| Compound | Symmetry | Method | Theoretical smallest direct gap [eV] |
|---|---|---|---|
| HfSnO4 | P-4m2, tetragonal | GW (G0W0 from PBE) | 3.391 |